Simulation summary

DFT (PBEsol) run on 4-atom Ag cluster on Si(100)-(2×1):H with one H on each dimer atom, lowest form found, unreacted with the surface (remark: the same calculation in r2SCAN+rVV10 missed its lab check; rests on an intact structure that is metastable against reacting with the surface; the flat form isn't level) finished: Eb = [n E_adatom/slab − E_cluster/slab − (n − 1) E_slab]/n = 0.45 eV, energy cost of splitting off one atom as an isolated adatom = 0.83 eV, per-atom energy with the bulk metal as zero = 1.13 eV, energy released per atom on forming the adsorbed cluster from free gas-phase atoms (positive if exothermic) = 1.96 eV, energy required to break up into separate 2- and 2-atom clusters on the surface = 0.80 eV
LAK on r²SCAN geometries run on cubic SiC (3C, F-43m) with 3.7% of the silicon atoms replaced by arsenic (1.8×10²¹ cm⁻³), periodic array of neutral dopants, at the undoped r2SCAN lattice, no spin-orbit coupling (remark: not checked against measurements) finished: band velocity at the Fermi surface normalized to the undoped band's (corrected for the dopant array's band folding) = 0.99, unfolded-band spectral weight at kF = 99 %, As-derived fraction of the band at the Fermi level EF = 5.1 %, projected weight of the undoped band on the atom to be replaced, at the Fermi surface = 2.6 %
r²SCAN+rVV10//rev-vdW-DF2 run on the reaction HCHO* → HCO* + H* on Si-terminated hexagonal MoSi2(10-11) (remark: not checked against measurements) finished: ΔrE for separately adsorbed species = 0.15 eV
HSE06 hybrid DFT run on hydrogen at an interstitial site near the interface of nitrided SiO2 with the polar basal faces of 4H-SiC, 4.9 Å into the 4H-SiC from interface 1, the Si face, (0001), of 4H-SiC against nitrided SiO2, bonded to 1 C + 1 Si at charge +1, bonded to 2 Si at charge -1 (remark: one site in one model) finished: integrated spin density in charge state 0 = 1 μ_B, IAO charge on the hydrogen atom (q = 0) = 0.01 e, highest Hirshfeld atomic spin density, on H, q = 0 = 0.28 μ_B
scalar-relativistic PBE0 run on isolated Nb⁰–Hf⁰ atom pair, lowest electronic state found, relative to the separate atoms (remark: not checked against measurements) finished: interaction potential at an internuclear distance of 0.35 Å = 9910.4 eV, interaction potential at an internuclear distance of 0.4 Å = 6790.7 eV, interaction potential at an internuclear distance of 0.45 Å = 4767.4 eV, interaction potential at an internuclear distance of 0.5 Å = 3363.5 eV, interaction potential at an internuclear distance of 0.6 Å = 1754.7 eV, interaction potential at an internuclear distance of 0.7 Å = 992.4 eV
DFT (PBEsol) run on Ce-doped polar orthorhombic ZrO2 (Pca2₁) with Ce on 12.5% of cation sites, (001) film at +2% biaxial strain, one quasi-random Zr28Ce4O64 cell (remark: not checked against measurements) finished: calculated band gap (counting any defect levels) = 1.94 eV
ωB97M-V//ωB97X-D3(BJ) run on reactant complex of the gas-phase insertion Ru(CH3)Cp(CO)2 + SiH2 → Ru(SiH2CH3)Cp(CO)2, singlet (remark: not checked against measurements) finished: ΔH(298 K) relative to separated reactants = -58.8 kJ/mol
HSE06 hybrid DFT run on wurtzite Al0.75Sc0.25N with Y on 4.17% of the cation sites, stress-free, one quasi-random Al34Sc12Y2N48 cell (remark: the same calculation in r2SCAN+rVV10 missed its lab check) finished: ion-clamped dielectric constant perpendicular to c = 4.70, extraordinary component of the high-frequency dielectric tensor, E ∥ c = 4.87
r2SCAN meta-GGA run on Cu in Fm-3m, vacancy-mediated migration of Hf, on Cu's site, paired with a vacancy of Cu (remark: not checked against measurements) finished: migration energy for three-dimensional diffusion = 0.70 eV, highest saddle-point energy for solute jumps, relative to the most stable solute–vacancy pair = 0.41 eV, impurity–vacancy binding energy (positive if attractive) = 0.22 eV
HSE06 hybrid DFT run on YAl3N4 in Cm, Co interstitial, an ordered alloy (remark: a lower state may be missing; a further charge may be stable; a charge may not be stable; this method missed its lab check) finished: q_min (lowest stable charge state) = -1 e
a collision-limit estimate on ωB97M-V//PBE0-D3(BJ) run on gas-phase reaction ZnH(CF3) → ZnH + CF3 (remark: not checked against measurements) finished: log₁₀ of the upper-bound high-pressure-limit rate coefficient in s⁻¹ at 200 °C = -16.7, log₁₀ of the upper-bound high-pressure-limit rate coefficient in s⁻¹ at 300 °C = -10.8, log₁₀ of the upper-bound high-pressure-limit rate coefficient in s⁻¹ at 400 °C = -6.6
scalar-relativistic LDA run on isolated Y⁰–Tc⁰ atom pair, lowest electronic state found, relative to the separate atoms (remark: not checked against measurements) finished: interaction potential at an internuclear distance of 1.3 Å = 36.52 eV, interaction potential at an internuclear distance of 1.4 Å = 19.48 eV, interaction potential at an internuclear distance of 1.5 Å = 8.898 eV, interaction potential at an internuclear distance of 1.6 Å = 2.512 eV, interaction potential at an internuclear distance of 1.8 Å = -3.005 eV, interaction potential at an internuclear distance of 2 Å = -4.602 eV
r2SCAN meta-GGA run on layered hexagonal (held flat) Al0.67Sc0.33N with In on 4.17% of the cation sites, stress-free, one quasi-random Al30Sc16In2N48 cell (remark: not checked against measurements) finished: cell length a = 3.451 Å, lattice constant c = 4.324 Å
PBE0-D3(BJ)//ωB97X-D3(BJ) run on gaseous PdO(OH), name: hydroxooxopalladium (remark: the doublet is spin-contaminated, so the true gap may differ much) finished: relative electronic energy of the doublet state (quartet = 0) = 0.22 eV
r2SCAN meta-GGA run on amorphous InZnO_x (In/Zn = 2/1), In atom (neighbours O at 2.04, 2.12, 2.18, 2.25, 2.26 and 2.60 Å; nearest metal In at 3.14 Å; 5.74 Å from the defect) at an O vacancy (charge +1; the missing O was bonded to 1 In and 3 Zn; nearest metals Zn at 1.9 Å, Zn at 2.4 Å, In at 2.4 Å, Zn at 2.5 Å and In at 3.3 Å) (remark: a learned potential made the glass; this form is never the stable one in HSE06) finished: l = 0 component of the spin population in the atom's PAW augmentation sphere = 0.002 electrons, p-orbital spin population in the atom's PAW sphere = 0.001 electrons, nd↑ − nd↓ in the atom's PAW sphere = 0.001 electrons
r²SCAN+rVV10 run on C in P63/mmc, graphitic structure, in shear on (0001) along [1-100], other stresses relaxed finished: relative change in shear-plane spacing at 1.4% shear strain = 0.0 %, relative change in shear-plane spacing at 3.5% shear strain = 0.1 %, relative change in shear-plane spacing at 5.2% shear strain = 0.1 %, relative change in shear-plane spacing at 6.1% shear strain = 0.2 %, relative change in shear-plane spacing at 6.6% shear strain = 0.2 %
HSE06//r²SCAN+rVV10 run on α-cristobalite SiO2(101) with 4.9 F per nm², after replacing 0.6 O per nm² by 2 F each, 1.63 nm² cell finished: vacuum-level shift ΔE_vac from the unmodified surface, with the slab-interior potential as reference = 0.04 eV
LC-ωPBE-D3(BJ)/SMD//B3LYP-D4 run on Si–O bond scission in aqueous Si(OH)F2-OSiH3, a molecular model of SiO2, by H2O with the aid of H3PO4, 3 further explicit waters, etchant at 1 mol/L, associative path (remark: this method missed its lab check) finished: reactant-complex free energy at 25 °C, referenced to the free reactants = 10.9 kJ/mol, Gibbs free energy of the first transition state (Si-O bond formation) relative to the separated reactants at 25 °C = 40.2 kJ/mol, free energy of intermediate 1 (adduct) at 25 °C with respect to the separated reactants = 32.4 kJ/mol, Gibbs energy ΔG of transition state 2 (transfer of hydrogen) relative to the infinitely separated reactants at 25 °C = 38.8 kJ/mol, ΔG of the second intermediate vs. separated reactants (adduct, 25 °C) = 34.2 kJ/mol, Int3 adduct free energy vs. free reactants (25 °C) = 37.1 kJ/mol
scalar-relativistic r²SCAN run on an isolated pair of neutral Fe and Bi atoms, lowest electronic state found, classical scattering by the repulsive part of the potential, Fe striking Bi at rest, by laboratory energy (remark: not checked against measurements) finished: nuclear contribution to the stopping cross section at 127 eV = 204 eV Å², nuclear contribution to the stopping cross section at 380 eV = 387 eV Å², nuclear contribution to the stopping cross section at 1267 eV = 711 eV Å², nuclear contribution to the stopping cross section at 3802 eV = 1170 eV Å²
r²SCAN+rVV10 run on monoclinic (P21/c) Hf0.5Zr0.5O2 where Gd and Sc occupy 3.12% and 3.12% of the cation sites and compensating vacancies occupy 1.56% of the O sites, stress-free, one quasi-random Hf15Zr15GdScO63 cell (remark: not checked against measurements) finished: bulk modulus (Voigt–Reuss–Hill average) = 177 GPa, shear modulus G (VRH) = 95 GPa
RPBE//r²SCAN+rVV10 run on bare rutile SnO2(110), reaction Sn(OCH3)4* + 4 H* (on O) → Sn vacancy holding 4 H + Sn(OCH3)4(g) at a top Sn atom (originally bonded to 5 O), 1.29 nm² cell (remark: not checked against measurements; a state may be metastable; sensitive to the slab's thickness) finished: E_des of the etch product = 0.62 eV
rev-vdW-DF2 run on CH2NCH adsorbed on Ni/Si-terminated NiSi(010) (axes b < a < c) (remark: this method missed its lab check) finished: reaction energy to form it from the gases CH4, NH3 and H2 = 1.87 eV
ωB97M-V/SMD//B3LYP-D4 run on Si–O bond-breaking reaction of water with Si(OSiH3)2(OH)-OSiH3 (a cluster mimicking SiO2) promoted by aqueous ethane-1,2-diamine, 3 further explicit waters, etchant at 1 mol/L, an alternative to the lowest path found, associative path (remark: this method missed its lab check) finished: activation free energy at 25 °C (largest rise from the reactants or any earlier minimum) = 56.2 kJ/mol
r²SCAN+rVV10 run on amorphous TiO2 with 4.1 OH per nm², reaction O-H* + butanal → O-(butanal·H)*, 1.46 nm² cell (remark: one patch of a glass that a learned potential made) finished: H–O separation at the saddle point for the bond that forms = 1.28 Å, C–O separation at the saddle point for the bond that forms = 1.46 Å, O–H separation at the saddle point for the bond that breaks = 1.15 Å, lower bound for the imaginary normal-mode frequency of the first-order saddle point = 726 1/cm, ΔE_ZPE of the transition state with respect to the isolated reactants = 0.00 eV